Calculated properties

formula & symmetry & theory & volume [Å³/atom] \\
\hline
monoclinic Cu2TiO3(SeO3) & No. 15 & r2SCAN+rVV10 & 12 \\